Calculations on Fe<sub>2</sub>CdRbCl<sub>8</sub> in C2/m with r2SCAN+U+rVV10 yield a mean Bader charge (Rb) of 0.89 e, a mean Bader charge (Cd) of 1.24 e, a mean Bader charge (Fe) of 1.50 e and a mean Bader charge (Cl) of -0.64 e.

Calculations on BaPd2Au in R-3m with r2SCAN yield a mean Bader charge (Ba) of 1.34 e, a mean Bader charge (Pd) of -0.40 e and a mean Bader charge (Au) of -0.55 e.

Calculations on Ni<sub>9</sub>YSi<sub>3</sub> in C2/m with r2SCAN yield a mean Bader charge (Y) of 1.74 e, a mean Bader charge (Ni) of -0.27 e and a mean Bader charge (Si) of 0.23 e.

With r2SCAN, we obtain for GaCuPdNi in F-43m a mean Bader charge (Ni) of -0.09 e, a mean Bader charge (Pd) of -0.55 e, a mean Bader charge (Cu) of 0.13 e and a mean Bader charge (Ga) of 0.51 e.